Task: estimate the PBEsol ΔSCF on r2SCAN+rVV10 geometries result for a Cl atom (bonded to Si, and to Al of the surface; Cl-Si 2.34 Å, Cl-surface Al 2.33 Å; one of 2 alike) of intact adsorbed SiCl4 on (0001) surface of AlN with three fluorine atoms for every four outermost aluminum atoms (adsorbate coverage of 1.00 per nm²) (remark: not checked against measurements; the slab has an unscreened polarization field; at best metastable, as a reacted form is lower; a bond of the surface opens).
Answer: Cl 2p3/2 BE shift (reference: Cl attached to Si in SiCl$_{4}$ vapor) -0.69 eV

Task: estimate the HSE06 ΔSCF on r2SCAN+rVV10 geometries result for a Cl atom (bonded to Al; accepting 2 H bonds from N) of intact adsorbed AlMe2Cl on β-Si$_{3}$N$_{4}$ (10$\bar{1}$0) with surface densities of 4.5 nm⁻² for NH$_{2}$ and 4.5 nm⁻² for NH (adsorbate coverage of 0.76 per nm²) (remark: not checked against measurements).
Answer: ΔBE Cl 2p3/2 vs. gaseous AlMe2Cl reference (Cl bonded to Al) -2.18 eV

Q: What does r2SCAN ΔSCF on r2SCAN+rVV10 geometries give for a Cl atom (bonded to Al; one of 2 alike) of intact adsorbed AlMeCl2 on α-cristobalite SiO$_{2}$(101) slab terminated by 2.4 Me3SiO and 2.4 OH groups per nm² of surface (adsorbate coverage of 0.61 per nm²) (remark: not checked against measurements; one of several forms of this termination)?
A: The core-level Cl 2p3/2 binding-energy shift (relative to Cl bonded to Al in gaseous AlMeCl2) is -2.25 eV, the initial-state part of the Cl 2p3/2 shift (relative to Cl bonded to Al in gaseous AlMeCl2) is -1.18 eV and the final-state (screening) part of the Cl 2p3/2 shift (relative to Cl bonded to Al in gaseous AlMeCl2) is -1.07 eV.

Task: estimate the PBEsol ΔSCF on r2SCAN+rVV10 geometries result for a Cl atom (in Cl4W; bonded to W, and to Pt of the surface) of the adsorbed product of the step WCl5 → WCl4* + Cl* on pristine platinum (111) substrate (adsorbate coverage of 0.94 per nm²) (remark: not checked against measurements; the program warned about the relaxation's electronic state; the product may have lower forms).
Answer: Cl 2p3/2 binding energy shift relative to Cl bonded to H in gas-phase HCl (work function of the adsorbate-free surface added) -3.62 eV

Task: estimate the PBEsol ΔSCF on r2SCAN+rVV10 geometries result for a Cl atom (bonded to Al) of intact adsorbed AlCl3 on fluorinated monoclinic HfO2(001), with 7.6 bridging F per nm² (coverage 0.95 per nm²) (remark: not checked against measurements; one of several forms of this termination; the surface is metastable, as it has a lower form).
Answer: Cl 2p3/2 BE shift (reference: Cl attached to Al in AlCl$_{3}$ vapor) -1.99 eV

Task: estimate the RPBE ΔSCF on r2SCAN+rVV10 geometries result for a Cl atom (in Cl5W; bonded to W; Cl-W 2.27 Å; one of 2 alike) of reacted WCl6 (split into Cl5W (on Co and Si) and Cl (on Si)) on CoSi$_{2}$(111) without adsorbates, its outer trilayer consisting of one Co plane between two Si planes (adsorbate coverage of 0.91 per nm²) (remark: not checked against measurements; other products may be lower).
Answer: Cl 2p3/2 binding energy shift relative to Cl bonded to W in gas-phase WCl$_{6}$ (work function of the adsorbate-free surface added) -2.46 eV

Q: What does r2SCAN ΔSCF on r2SCAN+rVV10 geometries give for a Cl atom (bonded to Hf; accepting an H bond from O; one of 2 alike) of intact adsorbed HfCl4 on α-Al$_{2}$O$_{3}$(0001) after hydroxylation, with 5.1 OH/nm² in terminal and 5.1 OH/nm² in bridging positions (adsorbate coverage of 0.73 per nm²) (remark: not checked against measurements; a bond of the surface opens)?
A: The Cl 2p3/2 BE shift (reference: Cl attached to Hf in HfCl$_{4}$ vapor) is -1.26 eV, the initial-state term of ΔE$_{B}$(Cl 2p3/2) relative to Cl attached to Hf in HfCl$_{4}$ gas is -0.31 eV and the core-hole screening part of the Cl 2p3/2 CLS relative to Cl bonded to Hf in an isolated HfCl$_{4}$ molecule is -0.95 eV.

Q: What does HSE06 ΔSCF on r2SCAN+rVV10 geometries give for a Cl atom (bonded to Si of the surface) of reacted MoO2Cl2 (split into ClMoO2 (on Si) and Cl (on Si)) on bare Si(100) p(2×2) surface with tilted dimers (adsorbate coverage of 0.85 per nm²) (remark: not checked against measurements; other products may be lower)?
A: The Cl 2p3/2 BE shift (reference: Cl attached to Mo in MoO$_{2}$Cl$_{2}$ vapor) is -2.54 eV.

Q: What does PBEsol ΔSCF on r2SCAN+rVV10 geometries give for a Cl atom (bonded to Ti of the surface) of reacted SiH3Cl (split into SiH3 (on Si and Ti) and Cl (on Ti)) on pristine C54 TiSi$_{2}$(001) (adsorbate coverage of 0.64 per nm²) (remark: not checked against measurements; the thin slab distorts; the surface is metastable, as it has a lower form; other products may be lower)?
A: The Cl 2p3/2 binding energy shift relative to Cl bonded to Si in gas-phase SiH$_{3}$Cl (work function of the adsorbate-free surface added) is -4.35 eV.

Task: estimate the r2SCAN ΔSCF on r2SCAN+rVV10 geometries result for a Cl atom (bonded to Si) of intact adsorbed SiH2Cl2 on surface-hydroxylated m-ZrO$_{2}$($\bar{1}$11) (4.5 OH_br/nm²) (adsorbate coverage of 0.75 per nm²) (remark: not checked against measurements; at best metastable, as a reacted form is lower; a bond of the surface opens).
Answer: Cl 2p3/2 BE shift (reference: Cl attached to Si in SiH$_{2}$Cl$_{2}$ vapor) -3.54 eV, initial-state term of ΔE$_{B}$(Cl 2p3/2) relative to Cl attached to Si in SiH$_{2}$Cl$_{2}$ gas -2.11 eV and core-hole screening part of the Cl 2p3/2 CLS relative to Cl bonded to Si in an isolated SiH$_{2}$Cl$_{2}$ molecule -1.43 eV

Task: estimate the PBEsol ΔSCF on r2SCAN+rVV10 geometries result for a Cl atom (bonded to Ge, and to Ru of the surface) of intact adsorbed GeCl4 on Ru(0001)-(2×2) with 0.25 ML of O in hcp sites (adsorbate coverage of 0.99 per nm²) (remark: not checked against measurements; at best metastable, as a reacted form is lower).
Answer: Cl 2p3/2 binding energy shift relative to Cl bonded to Ge in gas-phase GeCl$_{4}$ (work function of the adsorbate-free surface added) -1.70 eV

Q: What does HSE06 ΔSCF on r2SCAN+rVV10 geometries give for a Cl atom (bonded to 3 La of the surface) of reacted Si2Cl6 (split into Cl4Si2 (on La and O) and 2 × Cl (on La)) on unfunctionalized (0001) face of hexagonal La$_{2}$O$_{3}$ (adsorbate coverage of 0.83 per nm²) (remark: not checked against measurements; other products may be lower; a little less sure, as it converged slowly)?
A: The Cl 2p3/2 BE shift (reference: Cl attached to Si in Si$_{2}$Cl$_{6}$ vapor) is -4.01 eV.

Q: What does RPBE ΔSCF on r2SCAN+rVV10 geometries give for a Cl atom (in Cl2W; bonded to W) of reacted WCl6 (split into Cl2W (on Mo) and 4 × Cl (on Mo)) on bare Mo(110) (coverage 0.89 per nm²) (remark: not checked against measurements; other products may be lower)?
A: The Cl 2p3/2 binding energy shift relative to Cl bonded to W in gas-phase WCl$_{6}$ (work function of the adsorbate-free surface added) is -2.66 eV.

Q: What does PBEsol ΔSCF on r2SCAN+rVV10 geometries give for a Cl atom (bonded to Si, and to Si of the surface) of intact adsorbed SiMe3Cl on bare 4H-SiC(11$\bar{2}$0) (adsorbate coverage of 0.93 per nm²) (remark: not checked against measurements; at best metastable, as a reacted form is lower)?
A: The core-level shift (CLS) of Cl 2p3/2 with respect to Cl bound to Si in the free chlorotrimethylsilane molecule is 0.40 eV.

Q: What does PBEsol ΔSCF on r2SCAN+rVV10 geometries give for a Cl atom (bonded to 3 Ag of the surface) of the adsorbed product of the step MoO2Cl2 → MoO2Cl* + Cl* on bare Ag(111) (coverage 0.87 per nm²) (remark: not checked against measurements; the product may have lower forms)?
A: The Cl 2p3/2 binding energy shift relative to Cl bonded to Mo in gas-phase MoO$_{2}$Cl$_{2}$ (work function of the adsorbate-free surface added) is -4.29 eV.

Q: What does RPBE ΔSCF on r2SCAN+rVV10 geometries give for a Cl atom (bonded to 3 W of the surface; one of 3 alike) of reacted WOCl4 (split into ClOW (on W) and 3 × Cl (on W)) on pristine tungsten (110) substrate (adsorbate coverage of 0.88 per nm²) (remark: not checked against measurements; other products may be lower)?
A: The Cl 2p3/2 binding energy shift relative to Cl bonded to W in gas-phase WOCl$_{4}$ (work function of the adsorbate-free surface added) is -1.63 eV.

Q: What does RPBE ΔSCF on r2SCAN+rVV10 geometries give for a Cl atom (in ClMoO2; bonded to Mo) of the adsorbed product of the step MoO2Cl2 → MoO2Cl* + Cl* on bare Au(111) (coverage 0.86 per nm²) (remark: not checked against measurements; the real surface's full reconstruction is left out; the product may have lower forms)?
A: The Cl 2p3/2 binding energy shift relative to Cl bonded to Mo in gas-phase MoO$_{2}$Cl$_{2}$ (work function of the adsorbate-free surface added) is -3.13 eV.

Q: What does PBEsol ΔSCF on r2SCAN+rVV10 geometries give for a Cl atom (bonded to Zn of the surface; accepting 2 H bonds from S) of reacted HCl (split into Cl (on Zn) and H (on S)) on zinc-blende ZnS(110) with mixed molecular and dissociated H$_{2}$S, one per top Zn, one third as SH and H (adsorbate coverage of 0.82 per nm²) (remark: not checked against measurements; the surface is metastable, as it has a lower form; other products may be lower)?
A: The Cl 2p3/2 BE shift (reference: Cl attached to H in HCl vapor) is -4.48 eV.

Q: What does PBEsol ΔSCF on r2SCAN+rVV10 geometries give for a Cl atom (bonded to 2 Zn of the surface) of reacted SiMe3Cl (split into C3H9Si (on O) and Cl (on Zn)) on unfunctionalized (10$\bar{1}$0) face of ZnO in the wurtzite structure (adsorbate coverage of 0.75 per nm²) (remark: not checked against measurements; other products may be lower)?
A: The core-level shift (CLS) of Cl 2p3/2 with respect to Cl bound to Si in the free chlorotrimethylsilane molecule is -1.56 eV.

Q: What does RPBE ΔSCF on r2SCAN+rVV10 geometries give for a Cl atom (bonded to Hf, and to Ta of the surface; one of 2 alike) of intact adsorbed HfCl4 on bare Ta(110) (coverage 0.81 per nm²) (remark: not checked against measurements; partly dissociated, with a bond stretched by over 18%)?
A: The Cl 2p3/2 binding energy shift relative to Cl bonded to Hf in gas-phase HfCl$_{4}$ (work function of the adsorbate-free surface added) is -2.02 eV.

Task: estimate the PBEsol ΔSCF on r2SCAN+rVV10 geometries result for a Cl atom (in AlCl2; bonded to Al; accepting an H bond from O; one of 2 alike) of the adsorbed product of the step O-H* + AlCl3 → O-AlCl2* + HCl on hydroxylated (001) face of anatase-phase TiO$_{2}$ bearing 4.7 terminal OH groups per square nanometer (adsorbate coverage of 0.78 per nm²) (remark: not checked against measurements; the real surface's full reconstruction is left out; the product may have lower forms).
Answer: Cl 2p3/2 BE shift (reference: Cl attached to Al in AlCl$_{3}$ vapor) -1.98 eV

Task: estimate the r2SCAN ΔSCF on r2SCAN+rVV10 geometries result for a Cl atom (in Cl3Ti; bonded to Ti, and to Si of the surface; one of 2 alike) of reacted TiCl4 (split into Cl3Ti (on Ge and Si) and Cl (on Si)) on bare Si0.5Ge0.5(100), with buckled dimers (p(2×2)) (coverage 0.82 per nm²) (remark: not checked against measurements; one random arrangement of the alloy; other products may be lower).
Answer: Cl 2p3/2 BE shift (reference: Cl attached to Ti in TiCl$_{4}$ vapor) -1.43 eV, initial-state term of ΔE$_{B}$(Cl 2p3/2) relative to Cl attached to Ti in TiCl$_{4}$ gas 0.59 eV and core-hole screening part of the Cl 2p3/2 CLS relative to Cl bonded to Ti in an isolated TiCl$_{4}$ molecule -2.02 eV

Q: What does PBEsol ΔSCF on r2SCAN+rVV10 geometries give for a Cl atom (bonded to Ta, and to Zn of the surface) of intact adsorbed TaCl5 on non-crystalline InGaZnO$_{4}$ carrying 6.9 OH per nm² of surface (adsorbate coverage of 0.86 per nm²) (remark: not checked against measurements; one small patch, and a learned potential made the glass; the surface is metastable, as it has a lower form; at best metastable, as a reacted form is lower; a bond of the surface opens)?
A: The Cl 2p3/2 chemical shift referenced to gas-phase TaCl$_{5}$, mean of 5 Cl bonded to Ta is -2.28 eV.

Task: estimate the r2SCAN ΔSCF on r2SCAN+rVV10 geometries result for a Cl atom (bonded to Ge of the surface) of the adsorbed product of the step ZrCl4 → ZrCl3* + Cl* on bare Ge(100) p(2×2) surface with tilted dimers (adsorbate coverage of 0.78 per nm²) (remark: not checked against measurements; the product may have lower forms).
Answer: Cl 2p3/2 BE shift (reference: Cl attached to Zr in ZrCl$_{4}$ vapor) -2.94 eV, initial-state term of ΔE$_{B}$(Cl 2p3/2) relative to Cl attached to Zr in ZrCl$_{4}$ gas -0.99 eV and core-hole screening part of the Cl 2p3/2 CLS relative to Cl bonded to Zr in an isolated ZrCl$_{4}$ molecule -1.95 eV